First-principles data

Cu (111) on AlF3 (01−12) was studied in r2SCAN+rVV10 (remark: this method failed a lab check: a work of adhesion's change between two substrates), where its work of separation equals 0.38 J/m^2, its work of adhesion Wad (at most 2γ_metal) equals 0.38 J/m^2 and its equilibrium wetting angle θeq equals 143 degrees.

In0.375Al0.625As/GaAs0.625Sb0.375 on InP(001) was studied in HSE06 with spin–orbit coupling, where its conduction band lineup (GaAs0.625Sb0.375 measured from In0.375Al0.625As) equals -0.302 eV, its valence band lineup (In0.375Al0.625As measured from GaAs0.625Sb0.375) equals -0.672 eV, its computed bandgap of In0.375Al0.625As equals 1.611 eV and its computed bandgap of GaAs0.625Sb0.375 equals 0.637 eV.